Computed values

When originally adsorbate-free Si(100) with buckled dimer rows in p(2×2) order, with 8.5 Br nm⁻² added by adsorption (in-plane supercell area: 1.18 nm2) is calculated with RPBE//r2SCAN+rVV10 (remark: a rebuilt layer, which a real surface needn't reach; r2SCAN+rVV10 missed its lab check on level shifts), the shift of the vacuum level from the unmodified surface (against the potential deep in the slab) is 0.42 eV.